{"formula": "Fe1 Nb2", "sg": "I4/mcm", "case": "manganese-for-iron substitution, 1 in every 8 substituted", "xc": "HISS", "DOS near EF (about ±0.4 eV) [states/eV per atom]": 0.688}